Computed values

α-cristobalite SiO2(101) with 4.9 single silanols per nm², reaction Hf-O-H* + ZrCl4 → Hf-O-ZrCl3* + HCl (next cycle's ligand exchange; following O-H* + HfCl4 → O-HfCl3* + HCl and then O-HfCl3* + H2O → O-HfCl2(OH)* + HCl and then O-HfCl2(OH)* + H2O → O-HfCl(OH)2* + HCl and then O-HfCl(OH)2* + H2O → O-Hf(OH)3* + HCl; the grafted Hf is bonded to one O and one OH of the surface), 1.63 nm² cell
functional: rev-vdW-DF2//r²SCAN+rVV10
remark: not checked against measurements
reactant adsorption energy (negative if bound): -1.63 eV

perovskite SrTiO3 with 2 Er for Ti and 1 O vacancy in 8 formula units, lowest arrangement found, stress-free, space group P1, pseudocubic axes a ≤ b ≤ c, single domain at 0 K and fixed strain
functional: r²SCAN+rVV10 with PBEsol's Born charges and ε∞
remark: this method missed its lab check; the cell is polar, so this may be a frozen ferroelectric's response; omits the quantum motion that keeps real SrTiO3 non-polar
relative permittivity ε_r in the b direction from the D–E chord between ±1 MV/cm: 40.3
field-induced polarization at 1 MV/cm along the b axis, for the stiffer field polarity: 3.03 μC/cm²
W_st (1 MV/cm, E ∥ b, stiffer sense): 1.48 J/cm³
induced polarization along b at 1 MV/cm for the field polarity with the larger response: 3.92 μC/cm²
volumetric capacitive energy density at 1 MV cm⁻¹ along b, for the field sign giving the larger induced polarization: 2.11 J/cm³

amorphous oxide of In and Zn in the atomic ratio 2:1, O atom (neighbours Zn at 2.04 Å (which has 4 O), In at 2.17 Å (5 O), In at 2.18 Å (5 O), In at 2.50 Å (5 O); 2.21 Å from the defect) at an O vacancy (charge +2; the missing O was bonded to 3 In and 1 Zn; nearest metals Zn at 2.1 Å, In at 2.4 Å, In at 2.5 Å, In at 3.0 Å and Zn at 3.7 Å)
functional: HSE06 on r²SCAN geometries
remark: such values missed their lab check; a learned potential made the glass; includes a lasting rearrangement of the glass
¹⁷O C_Q: 1.82 MHz
asymmetry parameter η of the electric field gradient tensor: 0.32

ZnTe [F-43m], interstitial H, net spin 1 μB at charge 0 and 0 μB at charge -1
functional: HISS
remark: one charge is never the lowest (negative U); one vibration describes it poorly; from an extrapolated curve; such values missed their lab check
electron–phonon coupling strength (Huang–Rhys factor) in charge state 0, from the geometry of charge state -1: 69

gaseous Nb(OH)4F
functional: ωB97X-D3(BJ)
electric dipole moment: 0.13 D

gas-phase Si2H6 activation by MoI4 through oxidative addition to yield Mo(SiH3)2I4
functional: r²SCAN-D4 on a saddle from the learned potential OrbMol-v2
remark: not checked against measurements; DFT didn't confirm this saddle
transition-state energy without ZPE or thermal corrections vs. the free reactants (singlet route, step 2 of 2): 92.0 kJ mol⁻¹

amorphous oxide of Ga and Zn in the atomic ratio 2:1, O atom (bonded to 2 Ga and 1 Zn; 2.95 Å from the defect) at an O vacancy (charge +2; the missing O was bonded to 3 Ga; nearest metals Ga at 2.5 Å, Ga at 3.3 Å, Zn at 3.3 Å, Zn at 3.4 Å and Ga at 3.5 Å)
functional: LAK on r²SCAN geometries
remark: such values missed their lab check; a learned potential made the glass; includes a lasting rearrangement of the glass; the sign means little, as η is near 1
¹⁷O C_Q: -5.12 MHz

NH2/NH-terminated β-Si3N4(0001) (6.0 NH2 nm⁻², 6.0 NH nm⁻²), band of the C-C stretch of CH2 bonded to two C (mixed with the bend of CH bonded to two C and Ru; C-C stretch of CH bonded to two C and Ru; one mode per cell) at the reacting site after the step Ru(chd)(CO)3 → Ru(chd)(CO)2* + CO (chd = 1,3-cyclohexadiene), computational cell 1.5 nm² in area
functional: rev-vdW-DF2
remark: such values missed their lab check in r2SCAN+rVV10; the product may have lower forms
harmonic normal-mode frequency: 870 cm⁻¹

W [Im-3m, No. 229], ordered substitutional alloy with Ge occupying 1/16 of the W sites, W15Ge cell in Pm-3m, no net charge
functional: r²SCAN
remark: good to about 1 Å³
solute-induced change in volume ΔV per atom of germanium, referenced to the pure matrix: -1.8 Å3

arsenic dangling bond with two Ga back-bond neighbors near the interface between Al2O3 and As-terminated GaAs(001), 0.7 Å into the GaAs from interface 1, the upper As-terminated (001) face of GaAs against Al2O3, total charge 0, reaction: among the atoms of As-H + HF, a step that breaks As-H and F-H and forms As-As and H-H
functional: HISS
remark: one path at one site in one model; a more direct path may be much lower; a doubtful saddle; no saddle lies above both ends; not checked against measurements
TS energy vs. isolated neutral passivated site + HF(g): -0.12 eV

wurtzite AlN [P63mc], Ca on Al's site next to Zn on Al's site, charge -1, spin 1/2, about Cs symmetry, nucleus: N with 3 Al at 1.84 to 1.86 Å and 1 Zn at 1.99 Å, 3.08 Å from the atom with the most spin, mean of 2 alike
functional: PBEsol on HSE06 geometries
a_iso(¹⁴N): 1.71 MHz
¹⁴N anisotropic hyperfine constant b (A∥ = a + 2b): 2.40 MHz
C_Q(¹⁴N): 0.84 MHz
Voronoi spin population of the atom: 0.046 electrons

InGaZnO4 [P2/m], W on In's site next to a vacancy of Ga, with its cations ordered, on the In site with 6 O neighbours at a mean 2.19 Å, net spin 0 μB at charge 0 and 1 μB at charge -1, in a metastable form at charge 0
functional: r²SCAN + one-dimensional multiphonon theory with HSE06 coupling
remark: the same atoms are lower as another defect; one charge would lose its carrier to a band; other routes probably dominate; such values missed their lab check badly, and real capture can be far faster
direct MPE hole capture cross section at 300 K (initial charge -1): 6.7e-20 cm²